Simulation summary

Nb2TiZnO8 (C2/c, monoclinic) by r2SCAN+rVV10 => density-of-states mass of the electrons 5.26 mₑ, density-of-states mass of the holes 5.09 mₑ, electrons' least distance to the next band, among the states near their edge 0.00 eV, electron mass in the lightest direction 2.20 mₑ, electron mass in the heaviest direction 6.60 mₑ, distance from the electrons' edge to the other spin's 0.00 eV
ScBiO4 (P2/c, monoclinic) by r2SCAN+rVV10 => density-of-states mass of the electrons 0.44 mₑ, density-of-states mass of the holes 5.57 mₑ, electrons' least distance to the next band, among the states near their edge 1.43 eV, electron mass in the lightest direction 0.36 mₑ, electron mass in the heaviest direction 0.78 mₑ, distance from the electrons' edge to the other spin's 0.00 eV
SnZrTe4 (Cmc2_1, orthorhombic) by DFT (r2SCAN) => density-of-states mass of the electrons 0.76 mₑ, density-of-states mass of the holes 0.66 mₑ, mean hole mass in r2SCAN 0.43 mₑ, electrons' least distance to the next band, among the states near their edge 0.00 eV, electron mass in the lightest direction 0.32 mₑ, electron mass in the heaviest direction 0.52 mₑ
BaSe3 (P-421m) by r2SCAN+rVV10 => density-of-states mass of the electrons 0.85 mₑ, density-of-states mass of the holes 3.26 mₑ, electrons' least distance to the next band, among the states near their edge 0.11 eV, electron mass in the lightest direction 0.48 mₑ, electron mass in the heaviest direction 0.89 mₑ, distance from the electrons' edge to the other spin's 0.00 eV
PbPo (Fm-3m, cubic) by DFT (r2SCAN) => density-of-states mass of the electrons 0.31 mₑ, density-of-states mass of the holes 0.56 mₑ, mean hole mass in r2SCAN 0.16 mₑ, electrons' least distance to the next band, among the states near their edge 0.73 eV, electron mass in the lightest direction 0.12 mₑ, electron mass in the heaviest direction 0.12 mₑ
AgCd2AlSe4 (I-42m) by r2SCAN+rVV10 => density-of-states mass of the electrons 0.13 mₑ, density-of-states mass of the holes 2.64 mₑ, electrons' least distance to the next band, among the states near their edge 1.77 eV, electron mass in the lightest direction 0.14 mₑ, electron mass in the heaviest direction 0.14 mₑ, distance from the electrons' edge to the other spin's 0.00 eV
K3CuS2 (R-3c) by a calculation of effective masses (r2SCAN on HSE06's structure, without spin-orbit coupling) => density-of-states mass of the electrons 0.47 mₑ, density-of-states mass of the holes 19.74 mₑ, mean hole mass 13.38 mₑ, electrons' least distance to the next band, among the states near their edge 0.96 eV, electron mass in the lightest direction 0.35 mₑ, electron mass in the heaviest direction 0.56 mₑ
MgZrO3 (R-3) by r2SCAN+rVV10 => density-of-states mass of the electrons 13.52 mₑ, density-of-states mass of the holes 15.92 mₑ, electrons' least distance to the next band, among the states near their edge 0.23 eV, electron mass in the lightest direction 2.82 mₑ, electron mass in the heaviest direction 8.61 mₑ, distance from the electrons' edge to the other spin's 0.00 eV
ZrGeTe4 (Cmc2_1, orthorhombic) by DFT (r2SCAN) => density-of-states mass of the electrons 0.66 mₑ, density-of-states mass of the holes 0.55 mₑ, mean hole mass in r2SCAN 0.50 mₑ, electrons' least distance to the next band, among the states near their edge 0.00 eV, electron mass in the lightest direction 0.34 mₑ, electron mass in the heaviest direction 0.47 mₑ
Cu2AgAsS4 (I-42m, tetragonal) by DFT (r2SCAN) => density-of-states mass of the electrons 0.15 mₑ, density-of-states mass of the holes 0.71 mₑ, electrons' least distance to the next band, among the states near their edge 1.46 eV, electron mass in the lightest direction 0.14 mₑ, electron mass in the heaviest direction 0.20 mₑ, distance from the electrons' edge to the other spin's 0.00 eV
Ga4BaO7 (C2/c, monoclinic) by a calculation of effective masses (r2SCAN on HSE06's structure, without spin-orbit coupling) => density-of-states mass of the electrons 0.38 mₑ, density-of-states mass of the holes 8.05 mₑ, mean hole mass 2.51 mₑ, electrons' least distance to the next band, among the states near their edge 2.39 eV, electron mass in the lightest direction 0.37 mₑ, electron mass in the heaviest direction 0.39 mₑ
CdMg5S6 (P31m, trigonal) by DFT (r2SCAN) => density-of-states mass of the electrons 0.29 mₑ, density-of-states mass of the holes 3.07 mₑ, electrons' least distance to the next band, among the states near their edge 1.33 eV, electron mass in the lightest direction 0.29 mₑ, electron mass in the heaviest direction 0.29 mₑ, distance from the electrons' edge to the other spin's 0.00 eV
cristobalite-type BAsO4 by r2SCAN+rVV10 => density-of-states mass of the electrons 0.63 mₑ, density-of-states mass of the holes 8.69 mₑ, electrons' least distance to the next band, among the states near their edge 2.93 eV, electron mass in the lightest direction 0.60 mₑ, electron mass in the heaviest direction 0.68 mₑ, distance from the electrons' edge to the other spin's 0.00 eV
Li2GeO3 (Cmc2_1, orthorhombic) by DFT (r2SCAN) => density-of-states mass of the electrons 0.54 mₑ, density-of-states mass of the holes 7.56 mₑ, electrons' least distance to the next band, among the states near their edge 3.29 eV, electron mass in the lightest direction 0.48 mₑ, electron mass in the heaviest direction 0.59 mₑ, distance from the electrons' edge to the other spin's 0.00 eV
TbCl2F (C2/c, monoclinic) by DFT (r2SCAN) => density-of-states mass of the electrons 3.25 mₑ, density-of-states mass of the holes 5.60 mₑ, electrons' least distance to the next band, among the states near their edge 0.06 eV, electron mass in the lightest direction 1.22 mₑ, electron mass in the heaviest direction 3.98 mₑ, distance from the electrons' edge to the other spin's 0.00 eV
Ag2SnTe2Se (Cmc21) by r2SCAN+rVV10 => density-of-states mass of the electrons 0.06 mₑ, density-of-states mass of the holes 2.05 mₑ, electrons' least distance to the next band, among the states near their edge 0.71 eV, electron mass in the lightest direction 0.05 mₑ, electron mass in the heaviest direction 0.11 mₑ, distance from the electrons' edge to the other spin's 0.00 eV
CoC2N4H2 (Pnnm, orthorhombic) by r2SCAN+rVV10 => density-of-states mass of the electrons 1.46 mₑ, density-of-states mass of the holes 3.23 mₑ, electrons' least distance to the next band, among the states near their edge 0.21 eV, electron mass in the lightest direction 2.24 mₑ, electron mass in the heaviest direction 2.95 mₑ, distance from the electrons' edge to the other spin's 2.49 eV
Ga2Sr3O6 (I4/mmm, tetragonal) by r2SCAN+rVV10 => density-of-states mass of the electrons 0.43 mₑ, density-of-states mass of the holes 2.25 mₑ, electrons' least distance to the next band, among the states near their edge 1.52 eV, electron mass in the lightest direction 0.33 mₑ, electron mass in the heaviest direction 0.90 mₑ, distance from the electrons' edge to the other spin's 0.00 eV
GaInZnO4 (R3m, rhombohedral) by r2SCAN, without spin-orbit coupling, at 300 K => density-of-states mass of the electrons 0.23 mₑ, density-of-states mass of the holes 5.87 mₑ
La4Ga6O15 (Ima2) by a calculation of effective masses (r2SCAN on HSE06's structure, without spin-orbit coupling) => density-of-states mass of the electrons 0.39 mₑ, density-of-states mass of the holes 12.49 mₑ, mean hole mass 12.52 mₑ, electrons' least distance to the next band, among the states near their edge 1.16 eV, electron mass in the lightest direction 0.38 mₑ, electron mass in the heaviest direction 0.43 mₑ
LiI (P63mc) by r2SCAN+rVV10 => density-of-states mass of the electrons 0.35 mₑ, density-of-states mass of the holes 3.00 mₑ, electrons' least distance to the next band, among the states near their edge 1.07 eV, electron mass in the lightest direction 0.35 mₑ, electron mass in the heaviest direction 0.36 mₑ, distance from the electrons' edge to the other spin's 0.00 eV
Sr3BaO4 (Pm-3m, cubic) by a calculation of effective masses (r2SCAN on HSE06's structure, without spin-orbit coupling) => density-of-states mass of the electrons 1.20 mₑ, density-of-states mass of the holes 5.80 mₑ, mean hole mass 0.93 mₑ, electrons' least distance to the next band, among the states near their edge 0.00 eV, electron mass in the lightest direction 0.52 mₑ, electron mass in the heaviest direction 0.52 mₑ
MgZnS2 (P-4m2) by DFT (r2SCAN) => density-of-states mass of the electrons 0.24 mₑ, density-of-states mass of the holes 3.32 mₑ, electrons' least distance to the next band, among the states near their edge 0.66 eV, electron mass in the lightest direction 0.24 mₑ, electron mass in the heaviest direction 0.26 mₑ, distance from the electrons' edge to the other spin's 0.00 eV
InYO3 (P6_3cm, hexagonal) by r2SCAN+rVV10 => density-of-states mass of the electrons 0.40 mₑ, density-of-states mass of the holes 7.53 mₑ, electrons' least distance to the next band, among the states near their edge 0.88 eV, electron mass in the lightest direction 0.40 mₑ, electron mass in the heaviest direction 0.43 mₑ, distance from the electrons' edge to the other spin's 0.00 eV
B4 MgS by r2SCAN+rVV10, without spin-orbit coupling, at 300 K => density-of-states mass of the electrons 0.28 mₑ, density-of-states mass of the holes 1.79 mₑ
Ho3CrO6 (R-3) by r2SCAN+rVV10 => density-of-states mass of the electrons 3.50 mₑ, density-of-states mass of the holes 10.59 mₑ, electrons' least distance to the next band, among the states near their edge 0.09 eV, electron mass in the lightest direction 2.42 mₑ, electron mass in the heaviest direction 4.02 mₑ, distance from the electrons' edge to the other spin's 0.37 eV
CaAl2SiN4 (I-42m) by a calculation of effective masses (r2SCAN on HSE06's structure, without spin-orbit coupling) => density-of-states mass of the electrons 0.37 mₑ, density-of-states mass of the holes 3.92 mₑ, mean hole mass 2.54 mₑ, electrons' least distance to the next band, among the states near their edge 0.33 eV, electron mass in the lightest direction 0.35 mₑ, electron mass in the heaviest direction 0.44 mₑ
PrBi2O4Cl (P4/mmm) by DFT (r2SCAN) => density-of-states mass of the electrons 0.30 mₑ, density-of-states mass of the holes 2.88 mₑ, mean hole mass in r2SCAN 1.11 mₑ, electrons' least distance to the next band, among the states near their edge 2.51 eV, electron mass in the lightest direction 0.24 mₑ, electron mass in the heaviest direction 0.50 mₑ
Li5ReN4 (Pmmn) by DFT (r2SCAN) => density-of-states mass of the electrons 2.09 mₑ, density-of-states mass of the holes 2.79 mₑ, electrons' least distance to the next band, among the states near their edge 0.28 eV, electron mass in the lightest direction 1.44 mₑ, electron mass in the heaviest direction 3.39 mₑ, distance from the electrons' edge to the other spin's 0.00 eV
PbSbO2Cl (Cmcm) by r2SCAN+rVV10 => density-of-states mass of the electrons 0.33 mₑ, density-of-states mass of the holes 3.36 mₑ, electrons' least distance to the next band, among the states near their edge 0.57 eV, electron mass in the lightest direction 0.29 mₑ, electron mass in the heaviest direction 0.40 mₑ, distance from the electrons' edge to the other spin's 0.00 eV
Pb3B2O6 (C2/m, monoclinic) by DFT (r2SCAN) => density-of-states mass of the electrons 1.63 mₑ, density-of-states mass of the holes 3.30 mₑ, mean hole mass in r2SCAN 1.21 mₑ, electrons' least distance to the next band, among the states near their edge 0.41 eV, electron mass in the lightest direction 0.44 mₑ, electron mass in the heaviest direction 1.17 mₑ
LiCaP (Pnma) by DFT (r2SCAN) => density-of-states mass of the electrons 0.94 mₑ, density-of-states mass of the holes 0.56 mₑ, mean hole mass in r2SCAN 0.50 mₑ, electrons' least distance to the next band, among the states near their edge 0.00 eV, electron mass in the lightest direction 0.26 mₑ, electron mass in the heaviest direction 1.39 mₑ